DFT results

Crystal & Space group & Case & Theory & Remark & Result \\
\hline
NbMoSe2Te2 & P3m1, #156 & - & vdW-DF-cx & doubtful: it includes the strain energy of another functional's geometry & formation energy -0.5 eV per atom \\
K2AgSbBr6 & Fm-3m, #225 & - & HSE06@PBE & - & calculated band gap 1.5 eV \\
BiSb3Te6 & Cm, #8 & -2.4% biaxial strain in the (100) plane & PBE+D3(BJ) & - & volume 31 Å³ per atom \\
BaSrHf2O6 & Fm-3m & -3.6% biaxial strain in the (001) plane & r²SCAN & - & volume 13 Å³ per atom \\
YScTaNbO8 & P2, #3 & -3.6% uniaxial strain along [001], other dimensions held & LAK & - & hole mass (harmonic mean over directions) 1.842 m_e \\
GeSiO4 & I-4, #82 & -1% biaxial strain in the (001) plane & CHGNet 0.3.0 (machine-learned potential) & - & volume 16 Å³ per atom \\
Pd2GeSi & P21/m & +0.75% uniaxial strain along [010] & PBE & - & volume 16 Å³ per atom \\
CsMgF3 (caesium magnesium fluoride) & Pm-3m, #221 & +3% uniaxial strain along [111], other dimensions held & r²SCAN & - & calculated smallest direct gap 7.761 eV \\